When Mo6RuCu (Pm-3) is calculated with HISS, the density of states N(E) averaged over approximately E_F ± 0.2 eV is 0.736 states/eV per atom.
When marcasite-type RuN2 is calculated with LDA, the density of states N(E) averaged over approximately E_F ± 0.2 eV is 0.430 states/eV per atom.